m-HfO2, vacancy–H defect pair (V(Hf)–H(i)), net spin 0 μB at charge -1 and 1 μB at charge -2, in a metastable form at charge -2 / HISS (remark: a lower electronic state was found; one charge is never the lowest (negative U); one vibration describes it poorly; such values missed their lab check) / Huang–Rhys factor for lattice relaxation after the charge-state change -2 → -1, evaluated in charge state -1 40 / energy of the effective phonon mode at charge -1, 1D configuration coordinate for the -1/-2 transition 99 meV / energy of the effective phonon mode at charge -2, 1D configuration coordinate for the -1/-2 transition 33 meV
one Br atom on free-standing graphene with a four-atom hole (one C and its three neighbours), at the transition state for passing through / r2SCAN+rVV10 (remark: bonds of the sheet break open; within the noise) / harmonic wave number of the guest with the sheet clamped, 3rd highest mode, imaginary as negative -34 cm⁻¹
RuO2 (space group #136), (100) cleavage, rutile-type structure / r2SCAN (remark: this method missed its lab check; leaves out plastic flow and lattice trapping) / lowest mode-I Griffith critical stress intensity KG among all crack-front directions 0.90 MPa m^0.5 / ideally brittle (Griffith) mode I toughness, maximised over crack front orientation 1.02 MPa m^0.5
4H-SiC (P63mc) doped with lead to 3.0×10²¹ cm⁻³ (6.25% of the carbon sites), periodic array of neutral dopants, site beside 4 Si (hexagonal), at the undoped r2SCAN lattice, site symmetry 3m, no spin-orbit coupling / HSE06 on r2SCAN geometries (remark: not checked against measurements; the structure may be peculiar to so small a cell; another form is close in energy, and other methods may prefer it; the doped cell is a semimetal) / theoretical mean energy of the second-lowest Pb p level in the gap (above the valence band edge) 3.34 eV / theoretical bottom of the second-lowest Pb p level in the gap (above the valence band edge) 3.32 eV / theoretical top of the second-lowest Pb p level in the gap (above the valence band edge) 3.38 eV / filling of the second-lowest Pb p level in the gap 0.0 % / share on Pb of the second-lowest Pb p level in the gap 39 %
BH3 adsorbed on the Ru(0001) surface precovered with 6.9 × 10^14 Cl atoms/cm², 1.02 nm² cell / r2SCAN+rVV10//rev-vdW-DF2 (remark: the same calculation in rev-vdW-DF2 missed its lab check on clean surfaces) / energy of adsorption (negative = exothermic) -1.75 eV / shift in adsorption energy vs. the clean surface (positive if weaker) 1.59 eV
Zr2Al2O7 (amorphous), one N2 molecule, at one cell's lowest site, centred 1.53 Å from the nearest atom of the undisturbed glass, closest contact N to O 2.24 Å / rev-vdW-DF2 on r2SCAN+rVV10 geometries (remark: not checked against measurements; a learned potential made the glass; bonds of the glass change; for the intact gas, which may also react with the glass) / solution energy (relative to the free gas, negative if bound) 2.13 eV
pristine Pt(111), intact adsorbed EtSH, coverage 0.94 per nm² / r2SCAN on r2SCAN+rVV10 geometries / work function of the adsorbate-covered surface 4.62 eV
SiO2/4H-SiC(11-20) interface, O atom (bonded to 3 Si at 1.75 to 1.85 Å; 4.2 Å from the defect's centre; 0.6 Å into the amorphous SiO2 from the interface) at an O vacancy (charge +2; 1.7 Å into the amorphous SiO2 from the interface) in a stack / r2SCAN ΔSCF on HSE06 geometries (remark: atoms' shifts narrowly missed their lab check; one small model of the interface; a bond of the stack has broken) / ΔBE(O 1s) vs. the interior mean of defect-free amorphous SiO2 1.77 eV
4H-SiC, N–vacancy defect pair (N(C)–V(C)), on the hexagonal site of C and the quasi-cubic site of C, net spin 0 μB at charge +1 and 1 μB at charge 0, in a metastable form at charge 0 / DD-r2SCAN (remark: a lower electronic state was found; such values missed their lab check) / Franck–Condon energy EFC in final charge state +1, from the ground-state geometry of initial charge state 0 0.73 eV / Huang–Rhys factor for lattice relaxation after the charge-state change 0 → +1, evaluated in charge state +1 20 / energy of the effective phonon mode at charge +1, 1D configuration coordinate for the +1/0 transition 33 meV / Franck–Condon energy EFC in final charge state 0, from the ground-state geometry of initial charge state +1 0.61 eV / Huang–Rhys factor for lattice relaxation after the charge-state change +1 → 0, evaluated in charge state 0 18 / energy of the effective phonon mode at charge 0, 1D configuration coordinate for the +1/0 transition 30 meV
α-cristobalite SiO2(101) with 4.9 single silanols per nm², reaction Mg-O-H* + GaMe3 → Mg-O-GaMe2* + CH4 (next cycle's ligand exchange; following O-H* + MgCp2 → O-Mg(C5H5)* + CpH and then O-Mg(C5H5)* + H2O → O-Mg(OH)* + CpH; the grafted Mg is bonded to two O and one OH of the surface), 1.63 nm² cell / RPBE//r2SCAN+rVV10 (remark: r2SCAN+rVV10 missed its lab check on barriers; a higher saddle may lie on the way; the starting surface has a lower form) / forward barrier from the adsorbed state 1.33 eV / saddle-point energy relative to the reactant asymptote 0.90 eV / reverse activation energy relative to the adsorbed products 1.48 eV
non-crystalline In-Zn oxide of metal composition In:Zn = 1:5, O atom (bonded to 4 Zn; 3.53 Å from the defect) at an O vacancy (charge +2; the missing O was bonded to 4 Zn; nearest metals Zn at 1.9 Å, Zn at 2.2 Å, Zn at 2.5 Å, Zn at 2.5 Å and Zn at 3.3 Å) / HSE06 on r2SCAN geometries (remark: such values missed their lab check; a learned potential made the glass) / ¹⁷O quadrupolar coupling constant C_Q -2.00 MHz
interstitial H near the interface of amorphous Al2O3 on SnO(001), 4.9 Å into the amorphous Al2O3 from interface 2, bonded to 1 O at charge +1, bonded to 2 Al at charge -1 / HISS (remark: one site in one model; one charge is only metastable; the same calculation in HSE06 missed its lab check) / defect transition level (+1/0) above EV of SnO 1.84 eV
NbN (space group #187), Ge at the Nb position (Ge(Nb)), rich limits set by the pure elements or spontaneous vacancies, ignoring other compounds / PBEsol on r2SCAN geometries (remark: not checked against measurements) / defect formation energy of dissolved Ge, Nb-rich chemical potentials, bulk Ge reference 4.37 eV / defect formation energy of dissolved Ge, N-rich chemical potentials, bulk Ge reference 1.71 eV
H-terminated Ge(111) (one H per surface Ge atom), ordered monolayer of the alkene C20H40 (Ge-H* + R-CH=CH2 → Ge-CH2CH2R*, R = octadecyl), 4.81 molecules per nm², 2 per cell / rev-vdW-DF2 / number of tail bonds in the gauche conformation 0 per cell / mean number of surface anchoring bonds 1 per molecule / mean molecule–substrate carbon–germanium bond distance 2.01 angstrom
HfSiO4 (space group I41/amd), B on Si's site, net spin 2 μB at charge +1 and 1 μB at charge 0 / HISS + one-dimensional multiphonon theory with HSE06 coupling (remark: the same atoms are lower as another defect; the carrier changes its orbital on the way; from an extrapolated curve; such values missed their lab check badly, and real capture can be far faster) / hole capture cross-section σp at 300 K via direct multiphonon emission, defect charge q = 0 before capture 8.1e-15 cm²
thermal ALD of CoSi on Co/Si-terminated CoSi(100) from Co(iPr-amd)2, then SiCl4, then H2, doses: 10 Pa for 2 s then 100 Pa for 10 s then 100 Pa for 10 s, with 5 s purges, iPr-amd: N,N'-diisopropylacetamidinate / a mean-field microkinetic model on optB88-vdW//rev-vdW-DF2 (worse than guessing on published processes) (remark: this model missed its lab check; growth from the precursor alone may be false; the precursor already loosens a ligand as it lands; the model has no sink for the precursor's carbon, so any that stays limits growth; self-limited growth, off the film's composition) / net per-cycle Co growth at 300 °C 5.0 atoms/nm² / net per-cycle Si growth at 300 °C 1.8 atoms/nm²
the gas-phase abstraction Ga(CH3)3 + F → Ga(CH2)(CH3)2 + HF / PW6B95-D3(BJ)//ωB97X-D3(BJ) / enthalpy of reaction at 298 K -144.8 kJ/mol
β-Ga2O3 (space group C2/m), Ir on Ga's site, charge +2, spin 1, on the Ga site with 6 O at a mean 2.00 Å, about Cs symmetry, nucleus: Ga with 6 O at 1.90 to 2.21 Å, 3.17 Å from the atom with the most spin, mean of 2 alike / DD-PBE0 on HSE06 geometries / ⁶⁹Ga nuclear quadrupole coupling eQV_zz/h 14.3 MHz / atomic spin population (Voronoi partitioning) 0.005 electrons
Rh (space group #225), calcium impurity atoms dissolved / r2SCAN (remark: this method missed its lab check on differences between solutes) / equilibrium activation enthalpy of vacancy-assisted diffusion, with its most stable site as the zero of energy 3.17 eV
monoclinic ZrO2 (space group P21/c), Au on Zr's site, net spin 0 μB at charge -1 and 1 μB at charge -2 / HSE06 + one-dimensional multiphonon theory (remark: the host also self-traps holes; other routes probably dominate; such values missed their lab check badly, and real capture can be far faster) / hole capture cross-section σp at 300 K via direct multiphonon emission, defect charge q = -2 before capture 3.8e-23 cm² / hole capture cross-section σp at 150 K via direct multiphonon emission, defect charge q = -2 before capture 5.9e-24 cm² / hole capture cross-section σp at 450 K via direct multiphonon emission, defect charge q = -2 before capture 4.2e-22 cm² / hole capture coefficient Cp at 300 K by direct multiphonon capture, initial charge state -2 2.5e-16 cm³/s / Ea(σp) near 300 K, q = -2 before capture 0.13 eV
N3≡Ga• dangling bond near the Si3N4/GaN(1-100) interface, 0.6 Å into the GaN from interface 1 / HSE06 (remark: one site in one model; one charge is only metastable; this method failed its lab check on Si and SiC) / defect transition level (0/-1) above EV of GaN 3.59 eV / depth of the (0/-1) level below the GaN conduction band minimum -0.38 eV / (0/-1) charge transition level above the VBM of amorphous Si3N4 2.91 eV / (0/-1) charge transition level below the CBM of amorphous Si3N4 1.54 eV
clean GaN(10-10) surface, C atom (bonded to 3 H and C) of intact adsorbed Pt(MeCp)Me3, coverage 1.01 per nm² / PBEsol ΔSCF on r2SCAN+rVV10 geometries (remark: not checked against measurements; partly dissociated, with a bond stretched by over 18%; at best metastable, as a reacted form is lower) / core-level C 1s binding-energy shift (relative to C bonded to 3 H and C in gaseous Pt(MeCp)Me3) -0.77 eV
rutile (TiO2), Ga–H defect pair (Ga(Ti)–H(i)), charge 0, atom: Ga with 6 O at 1.94 to 2.03 Å, part of the defect / PBEsol ΔSCF on r2SCAN geometries (remark: such values missed their lab check, which had only other elements) / Ga 2p binding energy minus that of gallium substituting for titanium in charge state -1 0.06 eV
Hf replacing In near the interface of an amorphous HfO2 layer on amorphous In2O3, 3.0 Å into the amorphous In2O3 from interface 1, at a site bonded to 6 O / TASK (remark: one site in one model; includes a wider rearrangement of the stack; involves a charge at which the stack's own anions bond to each other; not converged with the cell's size) / effective correlation energy U_eff at charge state +2 -1.36 eV
diffusion of the pair of substitutional Cu and a vacancy on Si sites along the (211) twin boundary in C11b WSi2 / RPBE (remark: not checked against measurements) / defect segregation energy, E_seg, from the WSi2 bulk to the boundary (negative for attraction) -1.11 eV
α-PbO2-type TiO2 supercell (16 formula units) containing 1 S on the O sublattice, stress-free / r2SCAN+rVV10 (remark: this method missed its lab check; the rutile cell can't hold a distortion that may lower it; these methods wrongly put other TiO2 phases below rutile; the α-PbO2-type cell's phonons weren't tested) / total energy with respect to the rutile phase -14.0 meV per formula unit
bare Pd(111), O atom (in C5MoO5; bonded to C; O-C 1.16 Å; one of 3 alike) of reacted Mo(CO)6 (split into C5MoO5 (on Pd) and CO (on Pd)), coverage 0.95 per nm² / r2SCAN ΔSCF on r2SCAN+rVV10 geometries (remark: not checked against measurements; other products may be lower) / O 1s XPS chemical shift (work function of the adsorbate-free surface added) from O bound to C in gas-phase molybdenum hexacarbonyl -3.23 eV / initial-state part of the O 1s shift (relative to O bonded to C in gaseous hexacarbonylmolybdenum, after adding the adsorbate-free surface's work function) -0.61 eV / final-state (screening) part of the O 1s shift (relative to O bonded to C in gaseous hexacarbonylmolybdenum, after adding the adsorbate-free surface's work function) -2.62 eV
bare (0001)-oriented slab of hexagonal La2O3, C atom (in C2H5S; bonded to 2 H, C and S) of reacted EtSH (split into C2H5S (on La) and H (on O)), coverage 0.83 per nm² / HSE06 ΔSCF on r2SCAN+rVV10 geometries (remark: not checked against measurements; other products may be lower; a little less sure, as it converged slowly) / ΔBE(C 1s) relative to C bonded to 2 H, C and S in gaseous C2H5SH -1.99 eV
gaseous Co(allyl)(CO)3, name: (allyl)tricarbonylcobalt / binary-encounter-Bethe (BEB) theory on Hartree-Fock orbitals with an ωB97M-V threshold (remark: not checked against measurements; its ionization threshold is unsure) / total electron-impact ionization cross section Q_ion(8 eV) 0.0431 Å² / total electron-impact ionization cross section Q_ion(10 eV) 0.384 Å² / total electron-impact ionization cross section Q_ion(12 eV) 0.877 Å² / total electron-impact ionization cross section Q_ion(15 eV) 1.81 Å²
a-In2O3, O atom (bonded to 4 In; to 3 In without the defect; 3.31 Å from the defect) at interstitial H (charge -1; as a hydroxyl; nearest metals In at 2.3 Å, In at 2.6 Å, In at 2.7 Å, In at 2.9 Å and In at 3.0 Å) / r2SCAN (remark: not checked against measurements; a learned potential made the glass; metals trap two of the electrons, and in HSE06 such forms are almost never as stable as charge +1; includes a lasting rearrangement of the glass; without the cell's charged background, about 0.2 eV higher per unit of positive charge; with the core hole its sign may differ) / initial-state O 1s core-level binding energy shift relative to the O average in the defect-free film 0.12 eV / O 1s BE shift (initial state only, same atom, defective minus pristine) 0.08 eV
a-InGaZnO (In:Ga:Zn = 5:1:3), O atom (neighbours Ga at 1.79 Å (which has 4 O), Zn at 1.92 Å (5 O), In at 2.20 Å (6 O)), defect-free, quenched sample 5, 1 eV broadening, energy scale calibrated to ZnO's measured peak / r2SCAN with half a core hole (remark: not checked against measurements; a learned potential made the glass) / maximum cross-section σ_max of the 1st of 2 O K-edge absorption peaks 1.20 Mb / X-ray absorption cross-section σ at the 2nd of 2 O K-edge peaks 0.94 Mb
gas-phase conversion of In(CH3)3 to In(CH3)2Br via protonolysis by HBr with release of CH4 / PBE0-D3(BJ)//ωB97X-D3(BJ) / enthalpy of reaction at 298 K -181.9 kJ/mol